DFT results

r2SCAN meta-GGA predicts that Y6NiS5 in C2/m (remark: metallic, and in good metals electrons carry most of the heat) has a B/G of 1.54, a P-wave velocity V_P of 5.64 km/s, a transverse sound velocity of 3.32 km/s, an average speed of sound of 3.68 km/s, a Debye temperature of 394 K and a κ_min of 0.88 W m-1 K-1.

r2SCAN meta-GGA gives Al5 Pd3 Y2 in No. 72 (remark: metallic, and in good metals electrons carry most of the heat) a B/G of 2.55, a P-wave velocity V_P of 5.38 km/s, a transverse sound velocity of 2.73 km/s, an average speed of sound of 3.06 km/s, a Debye temperature of 345 K and a κ_min of 0.86 W m-1 K-1.

r2SCAN meta-GGA gives Mn1 P2 in No. 58 (remark: metallic, and in good metals electrons carry most of the heat) a B/G of 1.02, a P-wave velocity V_P of 7.45 km/s, a transverse sound velocity of 4.85 km/s, an average speed of sound of 5.32 km/s, a Debye temperature of 664 K and a κ_min of 1.7 W m-1 K-1.

r²SCAN+rVV10 gives Cs1 Se3 Tm1 Zn1 in No. 63 a B/G of 1.49, a P-wave velocity V_P of 3.17 km/s, a transverse sound velocity of 1.89 km/s, an average speed of sound of 2.09 km/s, a Debye temperature of 203 K and a κ_min of 0.41 W m-1 K-1.